- monoclinic ordered YInSe0.5S2.5 (#8): r2SCAN+D3(BJ)-ATM electron effective mass 0.22 mₑ
- tetragonal Pt4S3O (#121): DFT (r2SCAN) electron effective mass 1.19 mₑ
- CsAuCdTe2 (Cmme): DFT (r2SCAN) (remark: doubtful) electron effective mass 0.49 mₑ
- monoclinic ordered Ca2PI0.5Br0.5 (#10): LDA (VWN) (remark: doubtful) electron effective mass 0.46 mₑ
- orthorhombic Cd2PbS2Te (#44): DFT (PBEsol) (remark: doubtful: it relaxed to a cell whose proportions differ from the given one's by over 8%) electron effective mass 0.31 mₑ
- tetragonal Cs3AuI2 (#139): N12 electron effective mass 0.58 mₑ
- tetragonal BeCuAgGeSe4 (#82): HISS (remark: doubtful) electron effective mass 0.18 mₑ
- BeSiSb2 (I-42d): HISS+SOC electron effective mass 0.31 mₑ
- BaFeSO6 (P312): TASK electron effective mass 1.84 mₑ
- CuBiHfS4 (Imma): DFT (r2SCAN) electron effective mass 0.36 mₑ
- Cd2Cl3Br (Pmm2): HSE06+D3(BJ) electron effective mass 0.34 mₑ
- trigonal K2PbSe2 (#164): DFT (r2SCAN) electron effective mass 0.50 mₑ